Crystal & Symmetry & Method & Remark & Result \\
\hline
Ti$_3$SnO$_8$ & C2/m & r²SCAN & - & electron self-trapping energy 0.41 eV; depth of the self-trapped electron's level 1.18 eV; depth of the level of an electron self-trapped on Ti 1.18 eV \\
Nb2WO8 & Pmn21 & r²SCAN & - & electron self-trapping energy 0.18 eV; depth of the self-trapped electron's level 0.72 eV \\
V$_5$O$_8$(PO$_4$)$_3$ & P-4 & r²SCAN+rVV10 & - & electron self-trapping energy 0.38 eV; depth of the self-trapped electron's level 1.01 eV \\
alpha-Mg$_2$SiO$_4$ & - & r²SCAN & no self-trapped carrier was found & electron self-trapping energy 0.00 eV \\
Ba2HgTeO6 & C2/m & r²SCAN & no self-trapped carrier was found & electron self-trapping energy 0.00 eV \\
AgPb$_2$Nb$_3$O$_{10}$ & P3m1 & r²SCAN & - & electron self-trapping energy 0.13 eV; depth of the self-trapped electron's level 0.55 eV \\
K$_2$WO$_4$ & C2/m & r²SCAN & - & electron self-trapping energy 0.99 eV; depth of the self-trapped electron's level 2.56 eV; depth of the level of an electron self-trapped on W 2.56 eV \\
Sn3V4O16 & P-1 & r²SCAN & - & electron self-trapping energy 0.45 eV; depth of the self-trapped electron's level 1.18 eV; depth of the level of an electron self-trapped on V 1.18 eV \\
TiO$_2$ & P6$_2$22 & r²SCAN & - & electron self-trapping energy 0.23 eV; depth of the self-trapped electron's level 0.86 eV; depth of the level of an electron self-trapped on Ti 0.86 eV \\
NaLi$_3$TiO$_4$ & I4$_1$/a & r²SCAN+rVV10 & - & electron self-trapping energy 0.99 eV; depth of the self-trapped electron's level 2.35 eV; depth of the level of an electron self-trapped on Ti 2.35 eV \\
orthorhombic Y2W3O12 & Pbcn & r²SCAN & - & electron self-trapping energy 0.78 eV; depth of the self-trapped electron's level 2.16 eV; depth of the level of an electron self-trapped on W 2.16 eV \\
K3Ta3Si2O13 & P-62m & r²SCAN & - & electron self-trapping energy 0.12 eV; depth of the self-trapped electron's level 0.87 eV \\
ZnTaO3 & P-1 & r²SCAN & no self-trapped carrier was found & electron self-trapping energy 0.00 eV; self-trapping energy of an electron on a metal or metalloid 0.00 eV \\
BAs3O6 & P1 & r²SCAN+rVV10 & - & electron self-trapping energy 1.17 eV; depth of the self-trapped electron's level 3.85 eV; self-trapping energy of an electron on a metal or metalloid 1.17 eV \\
K4Zn5W6O25 & R3 & r²SCAN & - & electron self-trapping energy 0.85 eV; depth of the self-trapped electron's level 2.11 eV; self-trapping energy of an electron on a metal or metalloid 0.85 eV \\
α-ThP$_2$O$_7$ & - & r²SCAN & - & electron self-trapping energy 1.72 eV; depth of the self-trapped electron's level 2.98 eV; depth of the level of an electron self-trapped on Th 2.98 eV \\
Ca$_2$V$_2$O$_7$ & P4$_1$2$_1$2 & r²SCAN & - & electron self-trapping energy 0.75 eV; depth of the self-trapped electron's level 1.69 eV; self-trapping energy of an electron on a metal or metalloid 0.75 eV \\
TlGaO$_3$ & P6$_3$/mmc & r²SCAN & no self-trapped carrier was found & electron self-trapping energy 0.00 eV \\
RbAlW$_2$O$_8$ & P-3m1 & r²SCAN & - & electron self-trapping energy 1.01 eV; depth of the self-trapped electron's level 2.46 eV; depth of the level of an electron self-trapped on W 2.46 eV \\
RbNaTiGeO$_5$ & Cmme & r²SCAN & - & electron self-trapping energy 1.16 eV; depth of the self-trapped electron's level 2.48 eV; self-trapping energy of an electron on a metal or metalloid 1.16 eV \\
BiTeOF$_7$ & Cc & r²SCAN+rVV10 & - & electron self-trapping energy 1.56 eV; depth of the self-trapped electron's level 3.29 eV; self-trapping energy of an electron on a metal or metalloid 1.56 eV \\
CaZnWO$_5$ & C2/m & r²SCAN & - & electron self-trapping energy 1.07 eV; depth of the self-trapped electron's level 2.41 eV; self-trapping energy of an electron on a metal or metalloid 1.07 eV \\
Nb$_9$O$_{21}$(AsO$_4$) & I-4 & r²SCAN & - & electron self-trapping energy 0.05 eV; depth of the self-trapped electron's level 0.69 eV \\
BiMg$_2$O$_2$(AsO$_4$) & Pnma & r²SCAN & - & electron self-trapping energy 0.38 eV; depth of the self-trapped electron's level 1.44 eV; self-trapping energy of an electron on a metal or metalloid 0.38 eV \\